- InGaS2 [P63mc], sheet, 3 layers: DFT-LDA (remark: doubtful) electron affinity 5.57 eV
- AlTaO4 [I41md]: DFT (r2SCAN) lattice constant a 6.470 Å, lattice constant c 5.920 Å
- As4BaCd4Sr [P-3m1], neutral antisite Cd on the As sublattice (4-fold site), 30 atoms per supercell: DFT (PBE) (remark: doubtful: the moment doesn't fit the electron count, so bands are partly filled on this k-mesh) net spin moment of the cell 1.221 μB, largest spin moment on one atom 0.094 μB
- C3Ta2V [I4/mmm], Nb incorporated on the Ta sublattice, doped with 25% niobium: DFT (PBE) (remark: doubtful: the k-mesh, or the interpolation on it, may be too coarse) density of states within about 0.4 eV of the Fermi level 0.455 states/eV per atom
- GeO6Si2 [C2], neutral antisite Si on the Ge sublattice, 36-atom simulation cell, with respect to the elemental phases: PET-OMat-S (machine-learned potential) formation energy -3.59 eV
- HfO8TiZr2 [I-4]: HSEsol calculated widest gap near the Fermi level 4.983 eV, calculated gap between filled and empty levels 4.983 eV
- GePb (110) [F-43m], slab thickness = 9.1 Å: DFT (PBE) surface energy 0.49 J/m2
- O2Zr [Pca21]: HSE03 calculated band gap 5.26 eV; vs expt.: O2Zr (phase not stated): band gap 5.8 eV (gate oxide)